CrCu2S4 (#121), ultrathin sheet, 3 ML / optB88-vdW / IP: 5.5 eV
La6Ru2Zn (#12) / SOGGA / DOS within ~0.4 eV of EF: 1.020 states/eV per atom
Ag2HgS4Si (#31) / DFT-PBEsol / median optical transition energy: 4.696 eV
Ta2Nb2CrN5 (I4mm), (110) surface, 4.3 Å film / BEEF-vdW (remark: not the ground state; doubtful: it includes the strain energy of another functional's geometry) / surface formation energy: 1.1 J m⁻²
orthorhombic CaTiO3 (Pnma), P substituting for O (5-fold site), 1 in 24 / PBEsol+U / total spin magnetic moment of the cell: 1 μB / maximum site-projected spin moment: 0.613 μB
Cd5SSeTe3(010) surface (#8), 4.4-Å-thick slab / PET-OMat-S (machine-learned potential) / surface formation energy: 0.2 J m⁻²
Hf5Se4 (I4/m) / DFT-PBEsol / DOS within ~0.4 eV of EF: 0.497 states/eV per atom
Ni2Si2Y3(010) surface (#71), 10.1-Å-thick slab / DFT (r2SCAN) / theoretical electronic band gap: 0.0 eV
KNO2 (potassium nitrite) (#14), (010)-oriented surface, 14.3-Å-thick slab / HSEsol / theoretical electronic band gap: 4.2 eV
Pd7V5(100) surface (#12), 4.1-Å-thick slab / hybrid DFT (HSE06) (remark: doubtful: the cells may be in different spin or electronic states, so their differences needn't come from the stated change) / net spin moment: 1.3 μB/atom
MnP-type PdSi (Pnma), Ga substituting for Pd, 1 in 16 / DFT-PBEsol / DOS within ~0.4 eV of EF: 0.310 states/eV per atom
LaYP2 (P4/mmm), neutral P vacancy (next to 4 La and 2 Y), 32-atom cell / r2SCAN+SOC / DOS within ~0.4 eV of EF: 0.243 states/eV per atom